At the HSEsol level, triclinic SrCd7Zn8Te12Se4 (P1) shows a magnetic moment of 0.00 μB/atom. According to DFT-r2SCAN, hexagonal YCuAl (P-62m) has a magnetic moment of 0.00 μB/atom.